First-principles data

* Ga2Te5 [C2/m, no. 12]: derived from a calculation of effective masses (r2SCAN on HSE06+D3's structure, without spin-orbit coupling) r2SCAN electron m* along the heaviest in-plane direction divided by that along the lightest in-plane direction 9.29, r2SCAN electron effective mass along the lightest in-plane direction 0.32 m0
* Ga2S5 [C2/c]: derived from a calculation of effective masses (r2SCAN on HSE06+D3's structure, without spin-orbit coupling) r2SCAN electron m* along the heaviest in-plane direction divided by that along the lightest in-plane direction 6.82, r2SCAN electron effective mass along the lightest in-plane direction 0.22 m0